DFT results

When the (100) surface of WCo2Ni (space group I4/mmm) (5.4 Å film) is calculated with r2SCAN, the density of states within about 0.2 eV of the Fermi level is 1.509 states/eV per atom. When calcium tin sulfide (CaSn2S3) (space group I4/mmm) is calculated with rev-vdW-DF2 (remark: doubtful: the gap is so narrow that the bands may be inverted), the hole mass (harmonic mean over directions) is 0.084 m_e. We ran PBEsol on Mg3Au4Sn (space group Im-3m) and found that its density of states within about 0.4 eV of the Fermi level is 0.286 states/eV per atom. We ran LDA on the (11-20) surface of cesium thallium telluride (CsTlTe) (space group P3m1) (slab thickness = 14.9 Å) (remark: doubtful: it includes the strain energy of another functional's geometry) and found that its surface energy is 0.21 J/m². When the Ta-Mn-Ni compound Ta2Mn3Ni (space group R-3m) is calculated with HSE12, the density of states within about 0.4 eV of the Fermi level is 0.469 states/eV per atom. We ran r2SCAN on Ta substituting for Zr (Ta_Zr) in scandium zirconium manganese arsenide (Sc3Zr3MnAs2) (space group P31m) (1 out of 9) and found that its lattice constant a is 7.379 Å, its lattice constant c is 3.782 Å, its mean distance from the doped site to its 12 nearest neighbours is 2.968 Å and its change in volume per atom is -0.449 %. We ran HSE06 on a thin film exposing the (010) face of W-Ga-Al compound W2Ga2Al7 (around 12 Å in thickness, indices relative to the ordered structure's axes, outermost Ga exchanged for Cd) and found that its calculated band gap is 0.00 eV. When a substitutional aluminum impurity at the bismuth site (next to 3 S) in Bi3Te2S (space group No. 164) (1 out of 18) is calculated with PET-OMAD-S (machine-learned potential) (remark: doubtful: it includes the strain energy of another functional's geometry), the substitution energy is -0.62 eV.